Simulation summary

formula & space group & case & theory & result \\
\hline
CaLaPd5P2 & P4/mmm & Ba substituting for Ca, 1 in 4 & DFT (PBEsol) & density of states within about 0.4 eV of the Fermi level 0.271 states/eV per atom \\
Nb7B6S & P-1 & close pair & r2SCAN+SOC & density of states within about 0.4 eV of the Fermi level 0.357 states/eV per atom \\
Fe$_{11}$RuSi$_{2}$ & Cm & close pair & DFT (PBEsol) & density of states within about 0.4 eV of the Fermi level 0.888 states/eV per atom; spin polarisation near the Fermi level 23.53 %; net spin moment of the cell 45.27 μB; largest spin moment on one atom 2.435 μB; interaction energy of the pair (negative for attraction) -0.528 eV \\
HfZrCS & P$\bar{3}$m1 & point defect $\mathrm{S_{C}}^{0}$ (next to 6 Zr), 32-atom cell & rev-vdW-DF2 & density of states within about 0.4 eV of the Fermi level 0.276 states/eV per atom \\